First-principles data

HSE06 ΔSCF on r2SCAN geometries predicts that an O atom (of a hydroxyl; neighbours Ga at 2.04 Å (which has 5 O), Zn at 2.12 Å (4 O), Zn at 2.16 Å (4 O); H at 0.969 Å; 0.97 Å from the defect) at interstitial H (charge -1; as a hydroxyl; nearest metals Ga at 2.3 Å, Zn at 2.4 Å, Zn at 2.5 Å, Zn at 2.5 Å and In at 3.1 Å) in amorphous InGaZnO_x (In/Ga/Zn molar ratio 1/1/2) (remark: a learned potential made the glass; it may ionize in a larger cell; metals trap two of the electrons, and in HSE06 such forms are almost never as stable as charge +1; without the cell's charged background, about 0.2 eV higher per unit of positive charge) has an O 1s chemical shift in binding energy, referenced to the average of all O sites in the defect-free film of 1.92 eV.

r2SCAN ΔSCF predicts that an O atom (neighbours Ga at 1.88 Å (which has 5 O), Zn at 1.95 Å (5 O), In at 2.06 Å (5 O)) in amorphous InGaZnO_x (In/Ga/Zn molar ratio 2/1/1) (defect-free, quenched sample 2) (remark: not checked against measurements; a learned potential made the glass) has an O 1s chemical shift in binding energy, referenced to the average of all O sites in the defect-free film of -0.59 eV.

PBEsol ΔSCF on HSE06+D3(BJ) geometries gives an O atom (bonded to 3 Al at 1.84 to 1.88 Å; 6.1 Å into the amorphous Al2O3 from the interface) in a stack of amorphous Al2O3 on SnO(001) (remark: atoms' shifts narrowly missed their lab check; one small model of the interface; includes this model's interface dipole) an O 1s core-level shift with respect to the mean binding energy in the SnO interior of 1.02 eV, an initial-state O 1s binding-energy shift with respect to the average line position in the SnO interior of -0.74 eV and a final-state contribution to the O 1s core-level shift relative to the mean line inside the SnO of 1.76 eV.

PBEsol ΔSCF on HSE06 geometries gives an O atom (bonded to 3 Hf at 1.95 to 2.24 Å; 5.6 Å into the amorphous HfO2 from the interface) in a stack of amorphous HfO2 on amorphous InGaZn4O7 (remark: atoms' shifts narrowly missed their lab check; one small model of the interface; includes this model's interface dipole) a core-level shift (CLS) of O 1s from its mean binding energy at interior sites of the amorphous InGaZn4O7 of -0.16 eV, an initial-state (IS) term of the O 1s core-level shift (CLS) with the mean line inside the amorphous InGaZn4O7 taken as zero of -0.57 eV and an electronic relaxation contribution to the O 1s BE shift from the average over interior oxygen atoms of the amorphous InGaZn4O7 of 0.41 eV.

r2SCAN ΔSCF gives an O atom (neighbours Ga at 1.82 Å (which has 5 O), Ga at 1.83 Å (5 O), Zn at 1.97 Å (4 O); 2.44 Å from the defect) at an O vacancy holding two H (charge 0; as two H on metals; the missing O was bonded to 2 Ga and 2 Zn; nearest metals Zn at 1.8 Å, Ga at 2.0 Å, Ga at 2.1 Å, Zn at 2.3 Å and Ga at 3.3 Å) in a-GaZnO (Ga:Zn = 5:1) (remark: not checked against measurements; a learned potential made the glass) an O 1s chemical shift in binding energy, referenced to the average of all O sites in the defect-free film of -0.45 eV.

r2SCAN ΔSCF on HSE06 geometries gives an O atom (bonded to 1 H at 1.00 Å and 2 Al at 1.77 to 1.80 Å; bonded to the added H; 1.2 Å into the amorphous Al2O3 from the interface) at interstitial H (charge +1; 0.4 Å into the amorphous Al2O3 from the interface) in a stack of a-Al2O3/a-SiO2 stack (remark: atoms' shifts narrowly missed their lab check; one small model of the interface) a change in the same atom's O 1s binding energy on introducing the defect of 3.73 eV.

HSE06 ΔSCF on r2SCAN geometries gives an O atom (neighbours Ga at 1.86 Å (which has 4 O), Zn at 2.01 Å (4 O), In at 2.14 Å (5 O), In at 2.28 Å (5 O); 2.78 Å from the defect) at an O vacancy holding one H (charge +1; as H on metal; the missing O was bonded to 3 In and 1 Ga; nearest metals In at 2.2 Å, In at 2.2 Å, In at 2.3 Å, Ga at 2.4 Å and In at 3.1 Å) in amorphous InGaZnO_x (In/Ga/Zn molar ratio 4/1/1) (remark: not checked against measurements; a learned potential made the glass; without the cell's charged background, about 0.2 eV higher per unit of positive charge) an O 1s chemical shift in binding energy, referenced to the average of all O sites in the defect-free film of 0.41 eV.

r2SCAN ΔSCF predicts that an O atom (neighbours Zn at 1.91 Å (which has 4 O), Zn at 2.01 Å (5 O), In at 2.18 Å (5 O), In at 2.32 Å (6 O); 1.87 Å from the defect) at an O vacancy holding one H (charge +1; as H on metal; the missing O was bonded to 1 In, 1 Ga and 1 Zn; nearest metals In at 1.9 Å, Ga at 2.3 Å, Zn at 2.4 Å, In at 2.8 Å and In at 3.4 Å) in amorphous InGaZnO4 (remark: not checked against measurements; a learned potential made the glass; without the cell's charged background, about 0.2 eV higher per unit of positive charge) has an O 1s chemical shift in binding energy, referenced to the average of all O sites in the defect-free film of 0.21 eV.

HSE06 ΔSCF on r2SCAN geometries predicts that an O atom (neighbours In at 2.09 Å (which has 5 O), In at 2.12 Å (6 O), In at 2.17 Å (6 O), In at 2.30 Å (5 O); 2.61 Å from the defect) at interstitial H (charge -1; as H on metal; nearest metals In at 1.9 Å, In at 2.0 Å, In at 2.9 Å, In at 3.1 Å and In at 3.1 Å) in amorphous In2O3 (remark: not checked against measurements; a learned potential made the glass; usually not the lowest form at this charge; without the cell's charged background, about 0.2 eV higher per unit of positive charge) has an O 1s chemical shift in binding energy, referenced to the average of all O sites in the defect-free film of 0.09 eV.

LAK ΔSCF on r2SCAN geometries gives an O atom (neighbours Ga at 1.86 Å (which has 4 O), Ga at 1.88 Å (5 O), Ga at 2.10 Å (5 O)) in amorphous In-Ga oxide (In:Ga = 1:5) (defect-free, quenched sample 2) (remark: not checked against measurements; a learned potential made the glass) an O 1s chemical shift in binding energy, referenced to the average of all O sites in the defect-free film of -0.21 eV.

LAK ΔSCF on r2SCAN geometries gives an O atom (of a hydroxyl; neighbours Ga at 2.05 Å (which has 5 O), Ga at 2.20 Å (4 O), In at 2.40 Å (7 O); H at 0.984 Å; 0.98 Å from the defect) at interstitial H (charge -1; as a hydroxyl; nearest metals Ga at 2.5 Å, Ga at 2.6 Å, Ga at 2.6 Å, Ga at 2.6 Å and In at 2.6 Å) in amorphous InGaZnO_x (In/Ga/Zn molar ratio 1/2/1) (remark: a learned potential made the glass; metals trap two of the electrons, and in HSE06 such forms are almost never as stable as charge +1; without the cell's charged background, about 0.2 eV higher per unit of positive charge) an O 1s chemical shift in binding energy, referenced to the average of all O sites in the defect-free film of 0.34 eV.

PBEsol ΔSCF on HSE06 geometries gives an O atom (bonded to 2 Si at 1.61 Å with an angle of 144°; 5.7 Å into the amorphous SiO2 from the interface) in a stack of structural model 3 of SiO2 on (001)-oriented Si (remark: atoms' shifts narrowly missed their lab check; one small model of the interface) a core-level shift (CLS) of O 1s from its mean binding energy at interior sites of the amorphous SiO2 of -0.01 eV, an initial-state (IS) term of the O 1s core-level shift (CLS) with the mean line inside the amorphous SiO2 taken as zero of -0.06 eV and an electronic relaxation contribution to the O 1s BE shift from the average over interior oxygen atoms of the amorphous SiO2 of 0.05 eV.